Task: estimate the r²SCAN result for KTi2O2N (P-3m1).
Answer: net moment 0.00 μB/atom

Q: What does TASK give for La2ScAlO6 (P21/c)?
A: The calculated excess of the least direct gap over the band gap in TASK is 0.03 eV.